Computed values

With r2SCAN+rVV10, we obtain for Nb3I7Br (space group Cm) a largest magnetic moment from the spin density integrated over an atomic sphere of 0.22 μB.
Calculations on potassium diiodoaurate(I) (space group R-3m, No. 166) with r2SCAN shifted to the HSE06 gap + SOC yield a long-wavelength refractive index of 1.74, an optical permittivity ε_opt of 3.02, a real part of the complex refractive index at 589 nm of 1.78, a birefringence Δn at long wavelengths of 0.311, a birefringence Δn at 589 nm of 0.352 and a Vd of 22.
With r²SCAN, we obtain for CaSnP4O12 (space group C2/c) a VB1–VB2 splitting of 0.14 eV.
With r²SCAN, we obtain for LaPt2Ga3 (space group Cmcm, No. 63) a V/N of 18.8 Å^3/atom.